Calculated properties

HfPt<sub>3</sub>B (hafnium platinum boride) (Pm-3m, #221) / r²SCAN / min. optical phonon freq. at Γ (imag. as negative) -114.5 cm⁻¹
Mg<sub>5</sub>ZnSe<sub>2</sub>Te<sub>4</sub> (P3m1, #156) / PBEsol / min. optical phonon freq. at Γ (imag. as negative) 22.55 cm⁻¹ / average high-frequency dielectric constant 5.919 / directionally averaged long-wavelength refractive index 2.433
MgCdSnS<sub>3</sub> (magnesium cadmium tin sulfide) (P3m1, #156), -0.5% biaxial strain in the (11-20) plane / PET-OMat-S (machine-learned potential) / min. optical phonon freq. at Γ (imag. as negative) 59.36 cm⁻¹
Mg<sub>2</sub>Cd<sub>2</sub>ZnTe<sub>5</sub> (magnesium cadmium zinc telluride) (Imm2, #44) / PBEsol / min. optical phonon freq. at Γ (imag. as negative) 28.04 cm⁻¹
Cs<sub>2</sub>SeI<sub>4</sub> (I4/mmm, #139), on the lattice of Cs2TeI4 / PBEsol / min. optical phonon freq. at Γ (imag. as negative) 15.46 cm⁻¹
Rb<sub>3</sub>CdH<sub>5</sub> (rubidium cadmium hydride) (I4/mcm, #140) / r2SCAN+D4 / min. optical phonon freq. at Γ (imag. as negative) 41.28 cm⁻¹ / average high-frequency dielectric constant 2.931 / directionally averaged long-wavelength refractive index 1.712 / birefringence (n<sub>e</sub> − n<sub>o</sub>) 0.023
InGaO<sub>3</sub> (indium gallium oxide) (Cmc2<sub>1</sub>, #36), +1.5% uniaxial strain along [100] / HSE06+D3(BJ) / min. optical phonon freq. at Γ (imag. as negative) 76.92 cm⁻¹
NiAs-type magnesium telluride, +1.5% biaxial strain in the (11-20) plane / AM05 / min. optical phonon freq. at Γ (imag. as negative) 88.82 cm⁻¹ / average high-frequency dielectric constant 9.050 / directionally averaged long-wavelength refractive index 3.008
Na<sub>2</sub>H<sub>2</sub>ClF<sub>3</sub> (Pm, #6), +3% biaxial strain in the (001) plane / MACE-MPA-0 (machine-learned potential) / min. optical phonon freq. at Γ (imag. as negative) 53.89 cm⁻¹
SrSn<sub>2</sub>Bi intermetallic (P4/mmm, #123) / PBEsol / min. optical phonon freq. at Γ (imag. as negative) 29.80 cm⁻¹
Zn4Sn3GeN8 (P1), at 5 GPa / HSE06 / min. optical phonon freq. at Γ (imag. as negative) 106.8 cm⁻¹
B<sub>3</sub>PSb<sub>2</sub> (P3m1, #156) / HSE06 / min. optical phonon freq. at Γ (imag. as negative) 92.30 cm⁻¹
TiNbSi<sub>4</sub> (titanium niobium silicide) (F222, #22) / PET-OMat-S (machine-learned potential) / min. optical phonon freq. at Γ (imag. as negative) 192.3 cm⁻¹
LaYO3 (P-3m1), -1% uniaxial strain along [0001] / r²SCAN / min. optical phonon freq. at Γ (imag. as negative) 73.99 cm⁻¹ / direction-averaged lattice contribution to the thermal conductivity at room temperature 3.400 W/mK / phonon thermal conductivity κ<sub>ph</sub> in the plane normal to c at room temperature 3.378 W/mK / κ<sub>ph</sub> ∥ c at room temperature 3.444 W/mK / average κ<sub>L</sub> at room temperature (isotopically pure) 3.401 W/mK
Y<sub>2</sub>AgAuTe (yttrium silver gold telluride) (P-6m2, #187), at 6 GPa / PBEsol / min. optical phonon freq. at Γ (imag. as negative) 42.02 cm⁻¹
VCoGa<sub>2</sub> intermetallic (P4/mmm, #123) / HISS / min. optical phonon freq. at Γ (imag. as negative) 164.2 cm⁻¹
InGa<sub>3</sub>As<sub>4</sub> (indium gallium arsenide) (Pmm2, #25), +0.5% biaxial strain in the (010) plane / r²SCAN / min. optical phonon freq. at Γ (imag. as negative) 59.02 cm⁻¹
sulfur(VI) oxide (SO<sub>3</sub>) (P2<sub>1</sub>/c, #14), +1% biaxial strain in the (010) plane / r2SCAN+D3(BJ) / min. optical phonon freq. at Γ (imag. as negative) 44.85 cm⁻¹
CsCu<sub>2</sub>F<sub>3</sub> (cesium copper fluoride) (Immm, #71) / HSE06 / min. optical phonon freq. at Γ (imag. as negative) 31.52 cm⁻¹
beta-SeO2 (Pmc21), +0.8% biaxial strain in the (001) plane / PET-OMat-S+D3(BJ) (machine-learned potential) / min. optical phonon freq. at Γ (imag. as negative) 22.48 cm⁻¹
CuGaSnSe<sub>4</sub> (copper gallium tin selenide) (I-4, #82), on the lattice of CuAlSnSe4 / r²SCAN / min. optical phonon freq. at Γ (imag. as negative) 68.37 cm⁻¹
RbInO<sub>2</sub> (rubidium indium oxide) (R3m, #160) / PBEsol / min. optical phonon freq. at Γ (imag. as negative) 75.11 cm⁻¹ / average high-frequency dielectric constant 4.110 / directionally averaged long-wavelength refractive index 2.027 / birefringence (n<sub>e</sub> − n<sub>o</sub>) -0.108
Ta<sub>2</sub>W<sub>4</sub>Mo intermetallic (R-3m, #166), -0.8% uniaxial strain along [0001] / PBEsol / min. optical phonon freq. at Γ (imag. as negative) 134.9 cm⁻¹
In<sub>4</sub>AlPAs<sub>4</sub> (R3m, #160) / PBEsol0 / min. optical phonon freq. at Γ (imag. as negative) 36.14 cm⁻¹
AuCu2Zn (P4/mmm) / optB88-vdW / min. optical phonon freq. at Γ (imag. as negative) 91.99 cm⁻¹
Fr<sub>2</sub>NaGaF<sub>6</sub> (francium sodium gallium fluoride) (Fm-3m, #225), on the lattice of Fr2NaInF6 / r²SCAN / min. optical phonon freq. at Γ (imag. as negative) 58.71 cm⁻¹
B2Al4P5As (P3m1) / PBEsol / min. optical phonon freq. at Γ (imag. as negative) 55.41 cm⁻¹
lanthanum disilicide (LaSi<sub>2</sub>) (I4<sub>1</sub>/amd, #141), on the lattice of YSi2 / PET-OMat-S (machine-learned potential) / min. optical phonon freq. at Γ (imag. as negative) 117.0 cm⁻¹
CdHg<sub>6</sub>Se<sub>5</sub>Te<sub>2</sub> (R3m, #160), on the lattice of MgHg6Se5Te2 / r²SCAN / min. optical phonon freq. at Γ (imag. as negative) 13.09 cm⁻¹
In5P4Sb (I-4m2), -3% biaxial strain in the (001) plane / PBEsol / min. optical phonon freq. at Γ (imag. as negative) 31.28 cm⁻¹
Ca<sub>3</sub>PBr<sub>3</sub> (Pm-3m, #221), -0.5% uniaxial strain along [001] / PBEsol / min. optical phonon freq. at Γ (imag. as negative) 36.42 cm⁻¹ / average high-frequency dielectric constant 5.206 / directionally averaged long-wavelength refractive index 2.282
YbNi<sub>4</sub>Cd intermetallic (F-43m, #216), -3% biaxial strain in the (111) plane, other dimensions held / r²SCAN / min. optical phonon freq. at Γ (imag. as negative) 137.5 cm⁻¹